At the r²SCAN level, the hcp-Re(0001)/hcp-Ru(0001) interface (listed bottom to top, strain ≤ 1%, close-packed rows parallel) (remark: an idealized interface) shows a net charge per unit area of the bottom Re from Bader analysis of 1.7 e/nm² and a net Bader charge per unit area of the upper Ru of -1.7 e/nm².